Computed values

Crystal; System; Theory; d_min(C_molecule–Ti_surface) [Å]; z(Ru, precursor) − z(top heavy atom, undisturbed layer) [Å]; Q_Bader(adsorbate) [e]
bare TiN(100); "dicarbonyl(cyclopentadienyl)(ethyl)ruthenium adsorbed on a full inhibitor layer of acetic acid (bound by AcOH → C2H3O2* + ½ H2; 5.6 per nm²), less one molecule per cell,, 1.78 nm² cell"; r2SCAN+rVV10; 3.18; 1.0; -0.01